Calculations on Pnnm Zr2Se(010) on Pnma LaAsTe(100) with r2SCAN+rVV10 with HSE06 band edges (remark: this method failed a lab check: a barrier's change between two metals on one substrate) yield an electron barrier of 0.145 eV and a hole barrier of 0.310 eV.
Calculations on P63/mmc NiSb(10-10) on P-3m1 ZrS2(0001) with r2SCAN+rVV10 yield a shortest distance across of 2.95 Å and an interface dipole of -0.676 eV.